Computed values

Pt3NiY4Sb4 [No. 215] by SevenNet-l3i5 (machine-learned potential) => transverse speed of sound in a polycrystal 2.046 km/s, elastic Debye temperature 238.2 K
ordered Mg2Sn0.5Si0.5O4 [No. 216] by PBEsol => transverse speed of sound in a polycrystal 4.382 km/s, elastic Debye temperature 665.8 K